Calculated properties

Within r²SCAN+rVV10, a (01-18) slab of rhombohedral CdInSbTe (R3m) is found to have an electron affinity at the semilocal level of 4.51 eV and an IE (semilocal DFT) of 5.02 eV. orthorhombic Ca12Ag5In (Immm) was studied in DFT-r2SCAN, where its average formation energy E_f for a vacancy set equals 1.00 eV. cubic Sr4Al6O13 (I-43m) was studied in DFT-r2SCAN, where its E_f equals -3.27 eV per atom. rhombohedral Ti5Si (R32) was studied in DFT (LDA), where its net magnetic moment μ equals 0.00 μB/atom. orthorhombic In5As3S3 (Pmm2) was studied in G0W0 with the Wannier-Mott model (from r²SCAN) (remark: with the binding by the Wannier-Mott model), where its theoretical Eg^opt (G0W0+BSE) equals 1.11 eV and its lowest zero-momentum exciton energy EX (G0W0/BSE) equals 1.11 eV. Within DFT-r2SCAN, trigonal NiPt15Si24 (P3m1) is found to have a V/N of 15.7 Å^3/atom. monoclinic Cd2ZnTe3 (Cc) was studied in G0W0 from r²SCAN, where its theoretical Eg^G₀W₀ equals 1.91 eV. Within DFT-r2SCAN, orthorhombic Mo3MnB4 (Pmm2) is found to have a net magnetic moment μ of 0.34 μB/atom. Within DFT-r2SCAN, a (102) slab of tetragonal MgHgZn2Se4 (I-42m) is found to have a VBM depth below vacuum of 6.00 eV. Within DFT-r2SCAN, Cd2Ta2O7 (Fd-3m) is found to have a self-trapped hole (STH) level above Ev of 1.68 eV and a self-trapped hole (STH) binding energy of 0.442 eV. ZnBeO2 (Pna21) was studied in DFT-r2SCAN, where its theoretical smallest direct gap equals 3.54 eV. Within DFT-r2SCAN, In4Si2O8(OH)F3 (Pc) is found to have a net magnetic moment μ of 0.00 μB/atom. Within HSE06+D3, tetragonal Zn3BeO4 (I-42m) is found to have a theoretical electronic band gap of 3.45 eV. Within r²SCAN+rVV10, the (110) surface of KEuAsSe3 (P21/c) is found to have a surface energy γ of 0.38 J m⁻². Within r²SCAN+rVV10, a (010) slab of monoclinic MgScAlO4 (C2/m) is found to have an IE (semilocal DFT) of 5.93 eV and an electron affinity at the semilocal level of 0.89 eV. Within r²SCAN+rVV10, monoclinic Pd3Se4 (C2/m) is found to have a G of 26 GPa and a modulus of elasticity in tension of 70 GPa. Within DFT-r2SCAN, orthorhombic ScNiSn (Pnma) is found to have a G of 44 GPa and a modulus of elasticity in tension of 115 GPa. manganese metatitanate-II was studied in r²SCAN+U, where its surface V_O formation energy equals 4.66 eV. orthorhombic zirconium(IV) oxide (Pca21) was studied in r²SCAN+rVV10, where its net magnetic moment μ equals 0.00 μB/atom. Within r²SCAN+rVV10, against HSE06's band edges, the H interstitial (H_i) in tetradymite-type Bi2Te2Se is found to have a ΔE_form(H_i, q = +1) at the VBM of 1.12 eV. Within r²SCAN+rVV10, orthorhombic Ge2Te2Se (Cmc21) is found to have an E_f of -0.05 eV per atom. tetragonal HgZnS2 (I-42d) was studied in DFT-r2SCAN, where its E_f equals -0.59 eV per atom. Within DFT-r2SCAN, Bi3Ge6MoO18 (P3) is found to have a K0 of 59 GPa. Within DFT-r2SCAN, a (001) slab of tetragonal Ta2ZnGa5 (P-4m2) is found to have a surface energy γ of 1.53 J m⁻².